Calculated properties

At the PBEsol level, rhombohedral MgTi2C (R3m) shows an elastic constant C13 of 33.17 GPa, an elastic constant C33 of 180.8 GPa, an elastic constant C44 of 9.96 GPa and a Poisson's ratio (Hill average) of 0.345. According to PBEsol, MgCd3Zn2Se6 (P3m1) has an elastic constant C13 of 38.38 GPa, an elastic constant C33 of 96.82 GPa, an elastic constant C44 of 14.31 GPa, a Poisson's ratio (Hill average) of 0.357, a longitudinal speed of sound in a polycrystal of 3.865 km/s and a transverse speed of sound in a polycrystal of 1.825 km/s. According to PBEsol, tetragonal Pd2CuIn (P4/mmm) has an elastic constant C13 of 137.7 GPa, an elastic constant C33 of 213.2 GPa, an elastic constant C44 of 86.98 GPa, a Poisson's ratio (Hill average) of 0.327, a longitudinal speed of sound in a polycrystal of 4.769 km/s and a transverse speed of sound in a polycrystal of 2.421 km/s. According to r2SCAN, Ba3CaTe4 (P4/mmm) has an elastic constant C13 of 10.36 GPa, an elastic constant C33 of 76.56 GPa, an elastic constant C44 of 12.98 GPa, a Poisson's ratio (Hill average) of 0.253, a longitudinal speed of sound in a polycrystal of 3.449 km/s and a transverse speed of sound in a polycrystal of 1.984 km/s. According to PBEsol, PtAg3 (I4/mmm) has an elastic constant C13 of 139.9 GPa, an elastic constant C33 of 181.3 GPa, an elastic constant C44 of 69.23 GPa, a Poisson's ratio (Hill average) of 0.370, a longitudinal speed of sound in a polycrystal of 3.978 km/s and a transverse speed of sound in a polycrystal of 1.806 km/s. According to r2SCAN, tetragonal FeV2InN (P4/mmm) (on the lattice of FeCo2InN) has an elastic constant C13 of 183.6 GPa, an elastic constant C33 of 433.2 GPa, an elastic constant C44 of 141.3 GPa, a largest spin moment on one atom of 2.104 μB, a Poisson's ratio (Hill average) of 0.322 and a longitudinal speed of sound in a polycrystal of 7.192 km/s. According to r2SCAN, tetragonal MgCd2ZnS4 (P-42m) has an elastic constant C13 of 56.81 GPa, an elastic constant C33 of 80.65 GPa, an elastic constant C44 of 31.45 GPa, a Poisson's ratio (Hill average) of 0.350, a longitudinal speed of sound in a polycrystal of 4.847 km/s and a transverse speed of sound in a polycrystal of 2.325 km/s. At the r2SCAN level, Zr2CoPtCu2In2 (P-4m2) shows an elastic constant C13 of 124.5 GPa, an elastic constant C33 of 173.5 GPa, an elastic constant C44 of 82.03 GPa, a largest spin moment on one atom of 1.689 μB, a Poisson's ratio (Hill average) of 0.337 and a longitudinal speed of sound in a polycrystal of 4.587 km/s.